- 4H-carborundum, zinc atom occupying a carbon lattice site (Zn_C), lattice site of multiplicity 2 and Wyckoff letter b, bonded to 4 Si, bond lengths averaging 1.88 Å: r²SCAN (remark: the spin is unsure) number of unpaired electrons in the +4 charge state 0.0, number of unpaired electrons in the +3 charge state 1, number of unpaired electrons in the -1 charge state 1, number of unpaired electrons in the -2 charge state 0.0, Zn local moment for q = +3 (PAW sphere) 0.17 μB, Zn local moment for q = -1 (PAW sphere) 0.20 μB
- anatase TiO2 (I41/amd), Ce on Ti's site: r²SCAN number of unpaired electrons in the +3 charge state 1, number of unpaired electrons in the +2 charge state 0.0, number of unpaired electrons in the 0 charge state 0.0, Ce local moment for q = +3 (PAW sphere) 0.00 μB
- sinoite (disilicon dinitride oxide), palladium at an interstitial site (Pd_i): r²SCAN (remark: the spin is unsure; a lower state may be missing) number of unpaired electrons in the +1 charge state 1, number of unpaired electrons in the 0 charge state 0.0, number of unpaired electrons in the -2 charge state 0.0, Pd local moment for q = +1 (PAW sphere) 0.75 μB
- Al7BN8 (Cm), Ga on Al's site, an ordered alloy, on the 4b site with 4 N neighbours at a mean 1.90 Å: r²SCAN number of unpaired electrons in the +2 charge state 0.0, number of unpaired electrons in the +1 charge state 1, number of unpaired electrons in the 0 charge state 0.0, Ga local moment for q = +1 (PAW sphere) -0.01 μB
- gallium monoarsenide, nickel at an interstitial site (Ni_i): r²SCAN (remark: a lower state may be missing) number of unpaired electrons in the +1 charge state 1, number of unpaired electrons in the 0 charge state 0.0, Ni local moment for q = +1 (PAW sphere) 0.51 μB
- ZnInGaO4 (R3m), Fe on Ga's site: r²SCAN number of unpaired electrons in the +1 charge state 4, number of unpaired electrons in the 0 charge state 5, Fe local moment for q = +1 (PAW sphere) 3.35 μB, Fe local moment for q = 0 (PAW sphere) 4.07 μB
- zinc monoxide, niobium atom occupying a zinc lattice site (Nb_Zn): r²SCAN (remark: the spin is unsure) number of unpaired electrons in the +3 charge state 0.0, number of unpaired electrons in the +2 charge state 1
- hexagonal boron nitride, tungsten atom occupying a boron lattice site (W_B): r2SCAN+rVV10 (remark: the spin is unsure) number of unpaired electrons in the +2 charge state 1, number of unpaired electrons in the +1 charge state 2, number of unpaired electrons in the 0 charge state 1, number of unpaired electrons in the -1 charge state 0.0, number of unpaired electrons in the -2 charge state 1, W local moment for q = +2 (PAW sphere) 0.80 μB
- ordered In0.125Al0.875N (Cm), sodium atom occupying an aluminum lattice site (Na_Al), ordered alloy, Wyckoff position 2a, coordinated by 4 N at an average distance of 1.91 Å: r²SCAN number of unpaired electrons in the -1 charge state 1, number of unpaired electrons in the -2 charge state 0.0
- c-diindium trioxide, gold at an interstitial site (Au_i): r²SCAN (remark: the spin is unsure; a lower state may be missing) number of unpaired electrons in the +4 charge state 1, number of unpaired electrons in the +2 charge state 1, number of unpaired electrons in the +1 charge state 0.0, Au local moment for q = +4 (PAW sphere) 0.26 μB, Au local moment for q = +2 (PAW sphere) 0.33 μB
- ordered Sc0.125Al0.875N (Cm), chlorine at an interstitial site (Cl_i), atomically ordered alloy: r²SCAN (remark: the spin is unsure; a lower state may be missing; the guest may have taken a host atom's site) number of unpaired electrons in the +2 charge state 1, Cl local moment for q = +2 (PAW sphere) 0.01 μB
- wurtzite cadmium(II) selenide, tungsten atom occupying a cadmium lattice site (W_Cd): r2SCAN+rVV10 (remark: the spin is unsure) number of unpaired electrons in the +2 charge state 2, number of unpaired electrons in the +1 charge state 3, W local moment for q = +2 (PAW sphere) 1.55 μB, W local moment for q = +1 (PAW sphere) 2.20 μB
- α-AlF3 (R-3c), Ru on Al's site: r²SCAN (remark: the spin is unsure) number of unpaired electrons in the +2 charge state 3, number of unpaired electrons in the +1 charge state 2, number of unpaired electrons in the 0 charge state 1, number of unpaired electrons in the -1 charge state 0.0, Ru local moment for q = +2 (PAW sphere) 2.18 μB, Ru local moment for q = +1 (PAW sphere) 1.62 μB
- tetragonal zirconium(IV) oxide, sodium atom occupying a zirconium lattice site (Na_Zr): r²SCAN (remark: the spin is unsure) number of unpaired electrons in the +3 charge state 2, number of unpaired electrons in the -1 charge state 0.0, number of unpaired electrons in the -3 charge state 0.0
- anosovite-type tritantalum pentanitride, ruthenium atom occupying a tantalum lattice site (Ru_Ta), occupying 8f with 6 N neighbours at an average 2.09 Å: r²SCAN (remark: the spin is unsure) number of unpaired electrons in the +3 charge state 2, number of unpaired electrons in the 0 charge state 3, number of unpaired electrons in the -1 charge state 2, number of unpaired electrons in the -2 charge state 1, number of unpaired electrons in the -3 charge state 0.0, Ru local moment for q = +3 (PAW sphere) 1.41 μB
- ferroelectric lithium metaniobate (R3c), molybdenum at an interstitial site (Mo_i): r²SCAN (remark: the spin is unsure; a lower state may be missing) number of unpaired electrons in the 0 charge state 0.0